Simulation summary

Crystal & Space group & Case & Theory & Remark & Result \\
\hline
InGaZnO₄ & #10 & selenium on the oxygen site, Ga and Zn ordered in rows, charge +4, on the O site with 1 Ga at 1.94 Å and 3 In at 2.21 to 2.23 Å, atom: O with 1 Se at 1.78 Å, 1 Zn at 2.11 Å and 2 In at 2.32 to 2.40 Å, 1.8 Å from the defect & HSE06 ΔSCF on r²SCAN geometries & such values missed their lab check & O 1s core-level shift relative to the same site in the perfect crystal 2.93 eV; O 1s core-level shift with respect to the site-averaged pristine bulk value 2.70 eV \\
SiO₂/4H-SiC(112̄0) interface & - & O atom (bonded to 2 Si at 1.61 Å with an angle of 126°; 5.4 Å into the amorphous SiO2 from the interface) in a stack & r²SCAN ΔSCF on HSE06 geometries & atoms' shifts narrowly missed their lab check; one small model of the interface & O 1s binding energy shift relative to the average inside the amorphous SiO₂ -0.02 eV \\
metal-insulator-metal stack of monoclinic (010) HfO₂ with (001) TiN electrodes and an additional oxygen dose of 7.5 × 10¹⁴ atoms/cm² & - & O atom (bonded to 3 Hf at 2.07 to 2.23 Å and 1 La at 2.30 Å; bonded to the added La; 4.8 Å into the monoclinic HfO2(010) from the electrode's outer plane) at La on Hf's site (3.0 Å into the monoclinic HfO2(010) from the electrode's outer plane) in a stack & LAK ΔSCF on r²SCAN geometries & atoms' shifts narrowly missed their lab check; one small model of the interface; includes a wider rearrangement of the stack; the shift's zero is unsure by a few tenths of an eV & O 1s core-level binding-energy shift ΔEB from the mean peak position 3 to 5.5 Å from the metal in monoclinic HfO₂(010) with the defect absent -0.45 eV \\
monoclinic HfO2(001) on amorphous SiO2 & - & O atom (bonded to 3 Hf at 2.04 to 2.14 Å; 1.8 Å into the monoclinic HfO2 from the interface) in a stack & HSE06 ΔSCF & atoms' shifts narrowly missed their lab check; one small model of the interface & O 1s core-level shift (CLS) referenced to the mean binding energy within the m-HfO₂ layer -0.09 eV \\
amorphous SiO2 on amorphous InGaZnO4 & - & O atom (bonded to 1 H at 0.97 Å, 1 Zn at 2.13 Å and 2 In at 2.25 to 2.29 Å; bonded to the added H; 2.4 Å into the amorphous InGaZnO4 from the interface) at a Ga vacancy with added H (charge 0; 2.8 Å into the amorphous InGaZnO4 from the interface) in a stack & r²SCAN ΔSCF on HSE06 geometries & atoms' shifts narrowly missed their lab check; one small model of the interface; includes a wider rearrangement of the stack & O 1s binding energy shift relative to the average inside the defect-free amorphous InGaZnO₄ 1.20 eV \\
amorphous HfO₂ on single-layer WSe₂ & - & O atom (bonded to 3 Hf at 2.03 to 2.26 Å; 4.9 Å into the amorphous HfO2 from the interface) in a stack & r²SCAN ΔSCF on HSE06+D3(BJ) geometries & atoms' shifts narrowly missed their lab check; one small model of the interface & O 1s binding energy shift relative to the average inside the amorphous HfO₂ -0.27 eV \\
amorphous mixed oxide of indium, gallium and zinc in the atomic proportions 1:3:6 & - & O atom (of a hydroxyl; neighbours Zn at 2.00 Å (which has 4 O), Zn at 2.12 Å (5 O), Zn at 2.19 Å (5 O); H at 0.990 Å; 0.99 Å from the defect) at interstitial H (charge +1; as a hydroxyl; nearest metals Zn at 2.4 Å, Zn at 2.5 Å, Zn at 2.6 Å, Zn at 2.8 Å and Zn at 2.9 Å) & r²SCAN ΔSCF & a learned potential made the glass; includes a lasting rearrangement of the glass; without the cell's charged background, about 0.2 eV higher per unit of positive charge & O 1s core-level shift (CLS) from the mean O binding energy in the pristine film 1.25 eV \\
amorphous mixed oxide of indium, gallium and zinc in the atomic proportions 2:1:1 & - & O atom (neighbours Ga at 1.85 Å (which has 4 O), Ga at 1.97 Å (5 O), In at 2.13 Å (6 O); 2.36 Å from the defect) at an O vacancy holding one H (charge +1; as H on metal; the missing O was bonded to 2 Ga and 1 Zn; nearest metals Ga at 1.9 Å, Zn at 1.9 Å, Ga at 2.4 Å, Ga at 2.4 Å and Ga at 3.4 Å) & HSE06 ΔSCF on r²SCAN geometries & not checked against measurements; a learned potential made the glass; without the cell's charged background, about 0.2 eV higher per unit of positive charge & O 1s core-level shift (CLS) from the mean O binding energy in the pristine film 0.32 eV \\
amorphous oxide of In and Zn in the atomic ratio 5:1 & - & O atom (of those within 4 Å) whose 1s level changes most at an O vacancy (charge 0) & LAK ΔSCF on r²SCAN geometries & not checked against measurements; a learned potential made the glass; most sites may ionize in a larger cell; some sites aren't minima in HSE06; some sites include a lasting rearrangement of the glass & O 1s core-level shift (CLS) averaged over 6 sites and referenced to the mean O binding energy in the defect-free film -0.14 eV; O 1s core-level binding energy shift relative to the O average in the defect-free film (minimum over 6 sites) -0.96 eV; O 1s core-level shift (CLS) from the mean O 1s BE of the defect-free film, maximum across 6 sites 0.48 eV; 1-standard-deviation spread of the O 1s XPS chemical shift over 6 sites 0.50 eV \\
amorphous In-Zn oxide (In:Zn = 1:5) & - & O atom (neighbours Zn at 1.90 Å (which has 4 O), Zn at 1.92 Å (4 O), Zn at 1.96 Å (4 O), In at 2.22 Å (5 O)), defect-free, quenched sample 1 & HSE06 ΔSCF on r²SCAN geometries & not checked against measurements; a learned potential made the glass & O 1s core-level shift (CLS) from the mean O binding energy in the pristine film 0.68 eV \\
Al₂O₃/GaAs(001) stack (Ga-terminated substrate) & - & O atom (bonded to 3 Al at 1.78 to 1.87 Å; 6.0 Å into the amorphous Al2O3 from the interface) in a stack & PBEsol ΔSCF on HSE06 geometries & atoms' shifts narrowly missed their lab check; one small model of the interface & O 1s binding energy shift relative to the average inside the amorphous Al₂O₃ 0.45 eV; initial-state O 1s core-level shift with respect to the average line position inside the a-Al₂O₃ 0.35 eV; O 1s final-state shift vs. the mean BE inside the a-Al₂O₃ layer 0.10 eV \\
amorphous mixed oxide of indium, gallium and zinc in the atomic proportions 2:3:1 & - & O atom (neighbours Ga at 1.81 Å (which has 4 O), Ga at 1.83 Å (4 O), In at 2.41 Å (5 O); 3.91 Å from the defect) at an O vacancy holding two H (charge 0; as two H on metals; the missing O was bonded to 2 In, 1 Ga and 1 Zn; nearest metals In at 1.8 Å, Ga at 2.1 Å, Zn at 2.4 Å, In at 2.4 Å and In at 3.4 Å) & r²SCAN ΔSCF & not checked against measurements; a learned potential made the glass & O 1s core-level shift (CLS) from the mean O binding energy in the pristine film 0.05 eV \\
amorphous mixed oxide of indium, gallium and zinc in the atomic proportions 10:1:1 & - & O atom (neighbours Ga at 1.87 Å (which has 4 O), In at 2.09 Å (5 O), In at 2.10 Å (4 O); 2.35 Å from the defect) at an O vacancy (charge 0; the missing O was bonded to 3 In; nearest metals In at 1.7 Å, In at 2.1 Å, In at 2.1 Å, In at 3.1 Å and In at 3.6 Å) & HSE06 ΔSCF on r²SCAN geometries & not checked against measurements; a learned potential made the glass & O 1s core-level shift (CLS) from the mean O binding energy in the pristine film 0.18 eV \\
aminated monoclinic HfO2(001), with 3.8 bridging NH2 and 3.8 bridging OH per nm² & - & O atom (bonded to C, and to 2 Hf of the surface) of intact adsorbed acetic acid, coverage 0.95 per nm² & HSE06 ΔSCF on r²SCAN+rVV10 geometries & not checked against measurements; the surface is metastable, as it has a lower form; at best metastable, as a reacted form is lower; a bond of the surface opens & O 1s core-level shift (CLS) from the line of O bound to C in gas-phase AcOH -2.26 eV \\
amorphous Al2O3 between TiN(001) electrodes with 5.2 more O per nm² & - & O atom (bonded to 3 Al at 1.91 to 2.00 Å and 1 Ti at 2.04 Å; 2.0 Å into the amorphous Al2O3 from the electrode's outer plane) in a stack & LAK ΔSCF on r²SCAN geometries & atoms' shifts narrowly missed their lab check; one small model of the interface; the stack has a lower, rebuilt form; the shift's zero is unsure by a few tenths of an eV & O 1s binding energy shift relative to the average in amorphous Al₂O₃ at 3 to 5.5 Å from the metal 0.02 eV \\
α-quartz SiO₂ & #154 & tin on the silicon site, charge 0, atom: O with 1 Si at 1.61 Å and 1 Sn at 1.91 Å, 1.9 Å from the defect & PBEsol ΔSCF on r²SCAN geometries & such values missed their lab check & O 1s core-level binding energy shift from the defect-free crystal -0.52 eV \\
HfO2/SiO2 on Si(001) (model 2) & - & O atom (bonded to 4 Hf at 2.13 to 2.44 Å; 0.8 Å into the amorphous HfO2 from the SiO2/HfO2 interface nearest the channel's upper face) in a stack & r²SCAN ΔSCF on HSE06 geometries & atoms' shifts narrowly missed their lab check; one small model of the interface; a final state kept from drawing electrons into an empty level; includes this model's interface dipole & ΔEB(O 1s) relative to the average inside the amorphous SiO₂ on the upper channel face -1.05 eV \\
amorphous mixed oxide of indium, gallium and zinc in the atomic proportions 5:1:3 & - & O atom (neighbours Zn at 1.84 Å (which has 3 O), Zn at 2.01 Å (5 O), In at 2.18 Å (6 O), In at 2.22 Å (6 O); 3.13 Å from the defect) at an O vacancy (charge +2; the missing O was bonded to 1 Ga and 2 Zn; nearest metals Zn at 2.4 Å, Zn at 2.5 Å, Ga at 2.7 Å, In at 2.9 Å and Ga at 3.4 Å) & HSE06 ΔSCF on r²SCAN geometries & not checked against measurements; a learned potential made the glass; without the cell's charged background, about 0.2 eV higher per unit of positive charge & O 1s core-level shift (CLS) from the mean O binding energy in the pristine film 0.23 eV \\
hydroxylated (0001) slab of hexagonal La₂O₃ (OH coverage: 10.0 nm⁻²) & - & surface O atom (bonded to H and 2 La, and to Hf of the adsorbate; level with the adsorbate-free surface's top heavy atom) beside the adsorbed product of the step O-H* + O-Hf(NEtMe)3* → (O)2Hf(NEtMe)2* + HNEtMe (earlier: Hf(NEtMe)4 binds at O-H and loses NEtMe as HNEtMe), surface coverage 0.83 nm⁻² & r²SCAN ΔSCF on r²SCAN+rVV10 geometries & its lab check passed, but had no case like this; one of several forms of this termination; the surface is metastable, as it has a lower form; the substrate's O line converged slowly; the product may have lower forms; a little less sure, as it converged slowly & binding energy offset of the oxygen 1s photoemission peak from the substrate's own peak 2.84 eV; final-state (screening) contribution to the O 1s binding energy shift from the substrate line 1.36 eV \\
a-Al₂O₃ on a-SiO₂ & - & O atom (bonded to 3 Al at 1.79 to 1.84 Å; 2.5 Å from the defect's centre; 5.2 Å into the amorphous Al2O3 from the interface) at an O vacancy (charge -2; 4.4 Å into the amorphous Al2O3 from the interface) in a stack & r²SCAN ΔSCF on HSE06 geometries & atoms' shifts narrowly missed their lab check; one small model of the interface; includes a wider rearrangement of the stack & O 1s core-level shift (CLS) referenced to the same atom in the defect-free cell -1.11 eV \\
metal-insulator-metal stack of monoclinic (010) ZrO₂ with (001) TiN electrodes and an additional oxygen dose of 5.5 × 10¹⁴ atoms/cm² & - & O atom (bonded to 4 Zr at 2.16 to 2.46 Å; 2.8 Å from the defect's centre; 4.4 Å into the monoclinic ZrO2(010) from the electrode's outer plane) at Cl on O's site (2.1 Å into the monoclinic ZrO2(010) from the electrode's outer plane) in a stack & PBEsol ΔSCF on r²SCAN geometries & atoms' shifts narrowly missed their lab check; one small model of the interface; the shift's zero is unsure by a few tenths of an eV & O 1s core-level binding-energy shift ΔEB from the mean peak position 3 to 5.5 Å from the metal in monoclinic ZrO₂(010) with the defect absent 0.04 eV; initial-state contribution to the O 1s core-level shift relative to the average line 3 to 5.5 Å from the metal in defect-free monoclinic ZrO₂(010) 0.09 eV; screening part of the O 1s XPS chemical shift, measured from the mean line position 3–5.5 Å away from the metal in (010)-oriented monoclinic ZrO₂ with the defect absent -0.05 eV \\
amorphous oxide of In and Ga in the atomic ratio 1:1 & - & O atom (neighbours Ga at 1.83 Å (which has 4 O), Ga at 1.87 Å (4 O), In at 2.09 Å (5 O)), pristine, quenched model 3 & HSE06 ΔSCF on r²SCAN geometries & not checked against measurements; a learned potential made the glass & O 1s core-level shift (CLS) from the mean O binding energy in the pristine film 0.42 eV \\
amorphous In-Zn oxide (In:Zn = 1:1) & - & O atom (neighbours Zn at 2.01 Å (which has 4 O), In at 2.12 Å (5 O), In at 2.24 Å (5 O)), defect-free, quenched sample 1 & LAK ΔSCF on r²SCAN geometries & not checked against measurements; a learned potential made the glass & O 1s core-level shift (CLS) from the mean O binding energy in the pristine film -0.06 eV \\
amorphous oxide of In and Ga in the atomic ratio 3:1 & - & O atom (neighbours Ga at 1.92 Å (which has 4 O), In at 2.15 Å (5 O), In at 2.22 Å (6 O), In at 2.23 Å (6 O); 2.71 Å from the defect) at an O vacancy holding one H (charge +1; as H on metal; the missing O was bonded to 2 In and 2 Ga; nearest metals Ga at 2.0 Å, In at 2.1 Å, Ga at 2.3 Å, In at 2.7 Å and Ga at 3.3 Å) & HSE06 ΔSCF on r²SCAN geometries & not checked against measurements; a learned potential made the glass; without the cell's charged background, about 0.2 eV higher per unit of positive charge & O 1s core-level shift (CLS) from the mean O binding energy in the pristine film 0.42 eV \\